Formula; Space group; Functional; Result
hexagonal Sr4RhCuZn2; P-6m2, no. 187; r²SCAN+rVV10; "interband ε_2 at 3 eV 4.4; interband ε_2 at 5 eV 1.5"
BaPd5Ag7; Imm2; r2SCAN; "colour parameter L* 77; a* 1; b* (CIELAB color) 4; C* (CIELAB color) 4"